Simulation summary

Calculations on the reaction SiCl3* → SiCl2* + Cl* (further dissociation; following Si2Cl6 → SiCl3* + SiCl3*; the grafted Si is bonded to one N of the surface; SiCl3 = trichlorosilyl) on bare β-Si$_3$N$_4$(0001) (1.50 nm² cell) with RPBE//r2SCAN+rVV10 (remark: not checked against measurements; other bonds change too; the starting surface has a lower form) yield a Δ$_r$E of -2.48 eV.
With r2SCAN+rVV10//rev-vdW-DF2, we obtain for Ni(tmeda)Cl$_2$* + AlI$_2$* → Ni(tmeda)Cl* + AlClI$_2$* on Al-terminated Ni$_2$Al$_3$(10$\bar{1}$1) (tmeda: tetramethylethylenediamine) (remark: this method puts whole depositions too far uphill) a reaction energy with each species adsorbed separately of -0.79 eV.
With HSE06-D3(BJ)//r2SCAN+rVV10, we obtain for the reaction O-H* + O-Co(iPr-amd)* → (O)2Co* + HiPr-amd (later ligand exchange; following O-H* + Co(iPr-amd)2 → O-Co(iPr-amd)* + HiPr-amd; the grafted Co is bonded to one O of the surface; iPr-amd = N,N'-diisopropylacetamidinato) on amorphous SiO2 with 4.1 OH per nm² (1.45 nm² cell) (remark: not checked against measurements; its electronic state is in doubt; may be largely strain; one patch of a glass that a learned potential made; the initial surface has a lower form; the reference surface isn't in its lowest form) a reaction energy including product desorption of 1.18 eV and an energy change of reaction up to the adsorbed products of -1.22 eV.
Calculations on CH$_3$CH$_2$I* dissociating to C$_2$H$_5$* + I* on Ru(0001) at 1.9 chd/nm² (1.59 nm² cell, chd: 1,3-cyclohexadiene) with RPBE//rev-vdW-DF2 (remark: not checked against measurements) yield a reaction energy with each species adsorbed separately of -1.18 eV.
Calculations on the dissociation of adsorbed SiI$_3$CH$_3$ into adsorbed SiI$_2$CH$_3$ and I on the Si/Ti-terminated Ti$_5$Si$_3$(0001) surface with RPBE//rev-vdW-DF2 (remark: not checked against measurements; the program warned about an electronic state) yield a reaction energy with each species adsorbed separately of -2.98 eV.
Calculations on the reaction Si-O + H2 → Si-H + H-O of one molecule with one Si-O bond in BSG (Si$_{30}$B$_8$O$_{72}$, B:Si = 4:15) (at one 1.62 Å bond picked for a low transition state, with the attacked Si bonded to 4 O, and the leaving O to 1 B and 1 Si at an angle of 136° to the bond) with r2SCAN+rVV10 (remark: this method missed its lab check on reaction energies; the glass is a bond-switching model) yield an energy of reaction from the separated gas molecule and glass, negative when energetically favored of 0.86 eV.
With r2SCAN+rVV10//rev-vdW-DF2, we obtain for C$_2$H$_2$(ads) → 2 CH(ads) on Ir(100) (remark: not checked against measurements) a reaction energy with each species adsorbed separately of -0.61 eV.
Calculations on the reaction NMe2* → MeN=CH2* + H* (ligand's decomposition on a metal; following HNMe2 → NMe2* + H) on adsorbate-free Pt(111) (1.07 nm² cell) with r2SCAN+rVV10 (remark: not checked against measurements; its electronic state is in doubt) yield a Δ$_r$E of -0.51 eV.
With RPBE//r2SCAN+rVV10, we obtain for the ligand transfer F* + SnCl4 → Cl* + SnFCl3, which hands Cl to a top Zr atom (originally bonded to 5 F and 3 O) on fluorinated m-ZrO$_2$($\bar{1}$11) with 18.0 F/nm² (1.33 nm² cell) (remark: not checked against measurements; the ligand ends on another atom; the starting site has a lower form; the surface is metastable, as it has a lower form) a reaction energy ΔE = E(separated products) − E(separated reactants) of 0.74 eV and a desorption energy (E$_{des}$) of the gas-phase product of -1.18 eV.
With r2SCAN+rVV10//rev-vdW-DF2, we obtain for SiH$_4$(ads) → SiH$_3$(ads) + H(ads) on WSi$_2$(112) (tetragonal, Si termination, F precoverage 16.9 nm⁻²) (1.24 nm² cell) (remark: not checked against measurements; the surface itself rearranges; the layer rearranges into a lower form than its reference; the layer rearranges into a higher form than its reference, and a lower one may exist; the layer has a lower arrangement that the search missed; may include a further rebuilding of the surface) a reaction energy with each species adsorbed separately of 0.03 eV.
Calculations on the etch step (*Si)SiH3 → *SiH + SiH2(g) (SiH2 leaving; once the site has reacted with 2 H2) on H-covered Si(110) with one adatom bound to each topmost Si (1.25 nm² cell) with RPBE//r2SCAN+rVV10 (remark: r2SCAN+rVV10 missed its lab check on desorption; may include the relief of strain in an etched pit) yield a ΔE$_r$ (final state: separated products) of 1.14 eV.
With rev-vdW-DF2//r2SCAN+rVV10, we obtain for the reaction O-H* + O-SiH(NMe2)2* → (O)2SiH(NMe2)* + HNMe2 (later ligand exchange; following O-H* + SiH(NMe2)3 → O-SiH(NMe2)2* + HNMe2; the grafted Si is bonded to one O of the surface) on hydroxylated HfO$_2$(001) of the monoclinic phase, with 7.6 bridging OH groups per nm² (1.06 nm² cell) (remark: not checked against measurements) a ΔE$_{rxn}$ (to separated products) of 0.92 eV and an energy of reaction to the separated products at the best site found of 0.17 eV.
Calculations on the reaction SbH* → Sb* + H* (decomposition of an adsorbed fragment; the group's H moves to a surface Ge atom that is bonded to its site) bridging neighbouring atoms of two dimers in one row (Ge and Ge) on otherwise clean Si(001)-2×1 with a top layer of Ge (2.36 nm² cell) with rev-vdW-DF2//r2SCAN+rVV10 (remark: not checked against measurements) yield a reaction energy (to the product, at the best site found) of -0.95 eV.
With optB88-vdW//rev-vdW-DF2, we obtain for the reaction AlH(dmap)* → AlH* + dmap* on Ni(111) (dmap: 1-dimethylamino-2-propoxide) (remark: this method puts whole depositions too far uphill) a reaction energy with each species adsorbed separately of -0.27 eV.
Calculations on breakdown of Ru(CH3)Cl3 already adsorbed on Al/Ru-terminated RuAl(110) into RuCl3* and CH3* with RPBE//rev-vdW-DF2 (remark: this method puts whole depositions too far uphill) yield a reaction energy with each species adsorbed separately of 0.57 eV.
Calculations on the etch step *TaF + *F → TaF2(g) (the Ta is an adatom, and takes F from the terrace) on Ta(110) with 0.8 F per nm² on its terrace (1.23 nm² cell) with RPBE//r2SCAN+rVV10 (remark: not checked against measurements; its electronic state is in doubt) yield a ΔE to the adsorbed final state, prior to desorption of -0.36 eV.
With rev-vdW-DF2, we obtain for the reaction CHOH* → CH* + OH* on Mo/Si-terminated tetragonal MoSi2(110) (remark: not checked against measurements) a reaction energy with each species adsorbed separately of -2.00 eV.
With r2SCAN+rVV10//rev-vdW-DF2, we obtain for Rh(100): BH$_2$OC(CH$_3$)(CHC(CH$_3$)(O))* -> BHOC(CH$_3$)(CHC(CH$_3$)(O))* + H* (remark: not checked against measurements; a lower, chelated state may have been missed; a bond is so stretched that an adsorbate may be little more than its pieces) a reaction energy with each species adsorbed separately of -0.49 eV.
Calculations on the reaction CH2CCHCCH* → CH2CCHCC* + H* on Sc/Si-terminated ScSi(010) (axes c < a < b) with r2SCAN+rVV10//rev-vdW-DF2 (remark: not checked against measurements) yield a reaction energy with each species adsorbed separately of 0.47 eV.
Calculations on the etch step H(g) → H (on the site's own Ge), with the surface's Ge-Ge (the named bond) parted (the first reaction of H• near the Ge-Ge back bond of (*Ge)2GeH2; once the site has reacted with 1 H2) on H-covered Ge(111) with one adatom bound to each topmost Ge (1.25 nm² cell) with RPBE//r2SCAN+rVV10 (remark: not checked against measurements) yield a ΔE (separated reactants → product) of -1.33 eV.
With rev-vdW-DF2, we obtain for the reaction Zr(CH3CH(CH2)CH3)Cp2Cl* + H* → ZrCp2Cl* + CH3CH(CH3)CH3* on Al-terminated D023-ZrAl3(110) (remark: this method puts whole depositions too far uphill) a reaction energy with each species adsorbed separately of -0.96 eV.
With ωB97M-V//r2SCAN+rVV10, we obtain for the ligand transfer F* + HI → I* + HF, which hands I to a top La atom (originally bonded to 9 F) on LaF$_3$ (0001) (1.33 nm² cell) (remark: not checked against measurements; other bonds change too) a ΔE$_{rxn}$ from the most strongly bound state found to the separated products of 0.61 eV.
With RPBE//rev-vdW-DF2, we obtain for the reaction H2* → 2 H* on Ru/Si-terminated CsCl-type RuSi(110) precovered with 8.2 Cl per nm² (0.97 nm² cell) (remark: not checked against measurements; the layer rearranges into a higher form than its reference, and a lower one may exist; the surface itself rearranges; the layer rearranges into a lower form than its reference; the layer has a lower arrangement that the search missed; the search may have missed a lower arrangement of the layer) a reaction energy with each species adsorbed separately of 0.42 eV.
With HSE06-D3(BJ)//r2SCAN+rVV10, we obtain for the etch step (*C)2(*CH)CH → the surface without it + CH2(g) (CH2 leaving, with its neighbour's H) on diamond(100)-(2×1) with H on both atoms of every dimer, one each (1.01 nm² cell) (remark: r2SCAN+rVV10 missed its lab check on desorption; for the first to leave a perfect terrace; its electronic state is in doubt; other bonds change too) a net reaction energy after product desorption of 11.18 eV.